{"compound": "RuCuAl₄", "space_group": "Cmmm", "system": "-1% biaxial strain in the (100) plane", "method": "PBE", "electronic density of states near the Fermi level (within about 0.2 eV) [states/eV per atom]": 0.318}
{"compound": "rhombohedral Sb", "space_group": "R-3m", "system": "+2% biaxial strain in the (0001) plane", "method": "PBE+D3(BJ)", "remark": "doubtful", "electronic density of states near the Fermi level (within about 0.2 eV) [states/eV per atom]": 0.076}
{"compound": "ScMoN₃", "space_group": "P4mm", "method": "SCAN", "remark": "doubtful", "electronic density of states near the Fermi level (within about 0.2 eV) [states/eV per atom]": 0.034}
{"compound": "full-Heusler VMn₂Al", "method": "PBEsol", "remark": "doubtful", "electronic density of states near the Fermi level (within about 0.2 eV) [states/eV per atom]": 0.717, "mean magnitude of the group velocity on the Fermi surface [10⁵ m/s]": 2.245, "spin polarisation of the electronic states near the Fermi level [%]": -90.61, "largest local magnetic moment (spin contribution) [Bohr magnetons]": 1.287, "measured": "ordered moment = 1.5 μB (L21, for Mn, 298 K, neutron powder diffraction)"}
{"compound": "Hg2STe", "space_group": "P4/mmm", "system": "on the lattice of Eu2STe", "method": "PBE", "electronic density of states near the Fermi level (within about 0.2 eV) [states/eV per atom]": 0.663, "mean magnitude of the group velocity on the Fermi surface [10⁵ m/s]": 4.838}
{"compound": "TaNbC", "space_group": "P3m1", "method": "PBE", "electronic density of states near the Fermi level (within about 0.2 eV) [states/eV per atom]": 0.290, "mean magnitude of the group velocity on the Fermi surface [10⁵ m/s]": 3.515, "Hill-averaged shear modulus G_H [GPa]": 124.7, "Young's modulus (Voigt–Reuss–Hill average) [GPa]": 318.8, "C11 [GPa]": 440.0, "C12 [GPa]": 150.3}
{"compound": "Ir₂PtNiSi₄", "space_group": "Pm", "system": "+1.2% biaxial strain in the (100) plane", "method": "PBEsol", "electronic density of states near the Fermi level (within about 0.2 eV) [states/eV per atom]": 0.173, "strain energy [meV per atom]": 4.588, "mean biaxial stress (tension positive) [GPa]": 4.449}
{"compound": "LaRu₃Si₂", "space_group": "P6/mmm", "system": "+3% biaxial strain in the (0001) plane", "method": "PBEsol", "electronic density of states near the Fermi level (within about 0.2 eV) [states/eV per atom]": 0.711}
{"compound": "ScAuCdAl", "space_group": "F-43m", "method": "LDA", "electronic density of states near the Fermi level (within about 0.2 eV) [states/eV per atom]": 0.334, "mean magnitude of the group velocity on the Fermi surface [10⁵ m/s]": 7.083}
{"compound": "HfZrW₂Cr₂", "space_group": "Imm2", "system": "+1.6% uniaxial strain along [010]", "method": "PBE", "electronic density of states near the Fermi level (within about 0.2 eV) [states/eV per atom]": 0.529}
{"compound": "PdFe", "space_group": "Pm-3m", "method": "r2SCAN", "remark": "not the ground state", "electronic density of states near the Fermi level (within about 0.2 eV) [states/eV per atom]": 1.075, "mean magnitude of the group velocity on the Fermi surface [10⁵ m/s]": 3.496, "spin polarisation of the electronic states near the Fermi level [%]": -72.79, "largest local magnetic moment (spin contribution) [Bohr magnetons]": 3.308, "measured": "PdFe (CuAuI type, P4/mmm): ordered moment = 2.85 μB (for Fe)"}
{"compound": "Ag₂InSb", "space_group": "Pmma", "method": "LDA", "electronic density of states near the Fermi level (within about 0.2 eV) [states/eV per atom]": 0.351}
{"compound": "ZrTiSi₂", "space_group": "Pmmn", "system": "at 12 GPa", "method": "r2SCAN+rVV10", "electronic density of states near the Fermi level (within about 0.2 eV) [states/eV per atom]": 0.334}
{"compound": "SrLaFeTiO₆", "space_group": "F-43m", "system": "-0.75% uniaxial strain along [111]", "method": "PBEsol", "electronic density of states near the Fermi level (within about 0.2 eV) [states/eV per atom]": 0.389, "spin polarisation of the electronic states near the Fermi level [%]": -99.99, "largest local magnetic moment (spin contribution) [Bohr magnetons]": 0.931, "strain energy [meV per atom]": 0.577, "axial stress under uniaxial loading (tensile positive) [GPa]": -2.030}
{"compound": "TaW₅Mo₂", "space_group": "Pm", "system": "+2% biaxial strain in the (010) plane", "method": "optB86b-vdW", "electronic density of states near the Fermi level (within about 0.2 eV) [states/eV per atom]": 0.444}
{"compound": "TaV₂N₃", "space_group": "P-6m2", "system": "on the lattice of TaNb2N3", "method": "PBE", "remark": "doubtful", "electronic density of states near the Fermi level (within about 0.2 eV) [states/eV per atom]": 0.139}
{"compound": "TaNb₃VN₅", "space_group": "Cm", "method": "PBEsol", "electronic density of states near the Fermi level (within about 0.2 eV) [states/eV per atom]": 0.128}
{"compound": "Sn₅C₄Ge", "space_group": "R3m", "method": "PBE", "electronic density of states near the Fermi level (within about 0.2 eV) [states/eV per atom]": 0.316}
{"compound": "HfTaS₂Se₂", "system": "two-dimensional (2D) nanosheet", "method": "r2SCAN", "electronic density of states near the Fermi level (within about 0.2 eV) [states/eV per atom]": 0.340}
{"compound": "Ga₂NP", "space_group": "P-6m2", "method": "LDA", "remark": "doubtful", "electronic density of states near the Fermi level (within about 0.2 eV) [states/eV per atom]": 0.115}
{"compound": "RuPdSi₄", "space_group": "R-3m", "method": "SCAN", "electronic density of states near the Fermi level (within about 0.2 eV) [states/eV per atom]": 0.335}
{"compound": "InGaCuO₄", "space_group": "R3m", "method": "PBEsol", "electronic density of states near the Fermi level (within about 0.2 eV) [states/eV per atom]": 0.315, "spin polarisation of the electronic states near the Fermi level [%]": -85.38, "largest local magnetic moment (spin contribution) [Bohr magnetons]": 0.614}
{"compound": "BiS", "space_group": "Fm-3m", "method": "PBEsol", "electronic density of states near the Fermi level (within about 0.2 eV) [states/eV per atom]": 0.743, "mean magnitude of the group velocity on the Fermi surface [10⁵ m/s]": 8.612}
{"compound": "MoPtSe2Te2", "system": "sheet, on the lattice of ZrPtSe2Te2", "method": "LDA", "electronic density of states near the Fermi level (within about 0.2 eV) [states/eV per atom]": 0.817, "spin polarisation of the electronic states near the Fermi level [%]": 12.95, "largest local magnetic moment (spin contribution) [Bohr magnetons]": 0.376}